crystal & method & remark & energy separation to the next level [meV] \\
\hline
GaAs with 1.3×10¹⁴ cm⁻³ Ge at +0.315% strain & VASP (PBEsol) & the next with an even envelope & 10.5 \\
silicon strained by +0.6% and containing 9×10¹⁴ boron atoms per cm³ & VASP (PBEsol) & the next with an even envelope & 24.9 \\